First-principles data

ordered AlSe₀.₂₅S₀.₇₅ (space group P3m1, No. 156)
functional: PBE+D3(BJ)
E_f: -0.85 eV/atom

ScSbSe2Te (space group R3m), +2.25% uniaxial strain along [1-100], other dimensions held
functional: MACE-MPA-0+D3(BJ) (machine-learned potential)
elastic strain energy: 2.896 meV atom⁻¹
applied uniaxial stress (σ > 0 for tension): 1.528 GPa

barium titanium hafnium oxide (BaTi₂HfO₆) (space group R32, No. 155)
functional: r2SCAN
computed E_gap: 0.00 eV

CdI2-type SnSe₂, pressure: 2 GPa
functional: LDA
remark: without LO-TO splitting
highest-frequency Γ mode without LO–TO splitting: 244 cm-1

barium strontium titanium oxide (BaSr₂Ti₃O₉) (space group P3̄m1, No. 164), +0.5% biaxial strain parallel to (0001)
functional: r2SCAN
computed lowest direct band-gap energy E_dir: 2.437 eV

Bi₃SbTe₆ (space group Pm, No. 6)
functional: PET-OMat-S+D3(BJ) (machine-learned potential)
volume: 33.4 Å^3/atom

intermetallic Ag₂PdSn (space group Pm, No. 6)
functional: PBE
volume: 18.5 Å^3/atom

OsSi (space group Pm-3m)
functional: optB88-vdW
remark: doubtful
N(E) within ~0.2 eV of EF: 0.150 states/eV per atom

Ni₂Bi₂S₃Se₃ (space group R3, No. 146)
functional: rev-vdW-DF2
volume: 22.1 Å^3/atom

Mg (space group Im3̄m, No. 229)
functional: PBEsol
lattice parameter along the a axis: 3.555 angstrom
density ρ: 1.797 g cm⁻³
mean nearest-neighbor separation: 3.078 angstrom
experimental value: Mg (hexagonal, P63/mmc): density = 1.7 g/cm³

intermetallic Nb₃V₃Ru₂ (space group R3m, No. 160)
functional: PBE
N(E) within ~0.2 eV of EF: 0.662 states/eV per atom

C15 ScAl₂, +1.5% biaxial strain parallel to (001)
functional: PET-OMat-S (machine-learned potential)
elastic strain energy: 5.095 meV atom⁻¹
average in-plane stress (σxx + σyy)/2 (tensile > 0): 2.902 GPa